## CCsFO₃Sn [Cm]
G0W0 from r2SCAN results
smallest vertical quasi-particle gap at the G₀W₀ level with an r²SCAN reference: 6.54 eV
r2SCAN-based G0W0 direct–fundamental gap difference: 0.66 eV

## barium oxychloride [P6₃mc]
G0W0 from r2SCAN results
smallest vertical quasi-particle gap at the G₀W₀ level with an r²SCAN reference: 6.87 eV
r2SCAN-based G0W0 direct–fundamental gap difference: 0.14 eV

## AgLuMgS₃ [P3m1], start: r²SCAN
G0W0 from r2SCAN results
smallest vertical quasi-particle gap at the G₀W₀ level with an r²SCAN reference: 2.61 eV
r2SCAN-based G0W0 direct–fundamental gap difference: 0.51 eV

## As₂Ge₃Te₆ [R-3m]
G0W0 from r2SCAN results
smallest vertical quasi-particle gap at the G₀W₀ level with an r²SCAN reference: 0.29 eV
r2SCAN-based G0W0 direct–fundamental gap difference: 0.03 eV

## HZO [Pm]
G0W0 from r2SCAN results
smallest vertical quasi-particle gap at the G₀W₀ level with an r²SCAN reference: 5.93 eV
r2SCAN-based G0W0 direct–fundamental gap difference: 0.33 eV

## HfO₆Sr₂Zr [I4/m]
G0W0 from r2SCAN results
smallest vertical quasi-particle gap at the G₀W₀ level with an r²SCAN reference: 6.17 eV
r2SCAN-based G0W0 direct–fundamental gap difference: 0.08 eV

## BeK₂S₄Sn [I-42m]
G0W0 from r2SCAN results
smallest vertical quasi-particle gap at the G₀W₀ level with an r²SCAN reference: 4.34 eV
r2SCAN-based G0W0 direct–fundamental gap difference: 0.04 eV

## CsV3O6(SeO3)2 [P63]
G0W0 from r2SCAN results
smallest vertical quasi-particle gap at the G₀W₀ level with an r²SCAN reference: 4.44 eV
r2SCAN-based G0W0 direct–fundamental gap difference: 0.03 eV

## HgRb₂Te₂ [Ibam]
G0W0 from r2SCAN results
smallest vertical quasi-particle gap at the G₀W₀ level with an r²SCAN reference: 2.69 eV
r2SCAN-based G0W0 direct–fundamental gap difference: 0.08 eV

## Cs₂LiS₄Sb [I-42m]
G0W0 from r2SCAN results
smallest vertical quasi-particle gap at the G₀W₀ level with an r²SCAN reference: 4.28 eV
r2SCAN-based G0W0 direct–fundamental gap difference: 0.00 eV

## CsLi₂PS₄ [I-42m]
G0W0 from r2SCAN results
smallest vertical quasi-particle gap at the G₀W₀ level with an r²SCAN reference: 4.66 eV
r2SCAN-based G0W0 direct–fundamental gap difference: 0.11 eV

## AlH₃Li₄O₂ [R-3m], start: r²SCAN
G0W0 from r2SCAN results
smallest vertical quasi-particle gap at the G₀W₀ level with an r²SCAN reference: 6.25 eV
r2SCAN-based G0W0 direct–fundamental gap difference: 0.02 eV